According to HSE06, Cd2AsCl (No. 156) (1.5 GPa) has a calculated band gap of 0.0 eV.